Simulation summary

Compound	Space group	Case	Method	Remark	Result
rhombohedral Ag5In	R3m	magnesium on the indium site, 1 in 4	r2SCAN+rVV10	doubtful	ΔE_sub -0.6 eV
triclinic K3NaH4S4	P1	-	DD-r2SCANH	-	median optical excitation energy 11.26 eV
tetragonal PdFe2CoNi	P4mm	-	PBEsol	-	density of states N(E) averaged over approximately E_F ± 0.4 eV 1.010 states/eV per atom; spin polarization around the Fermi energy -58.25 %; largest local spin magnetic moment μ_spin 2.929 Bohr magnetons
hexagonal Rb6HgS4	P63mc	phosphorus on the sulfur site (8-fold site), 1 in 16	HSE06	doubtful: it includes the strain energy of another functional's geometry	ΔE_sub 2.8 eV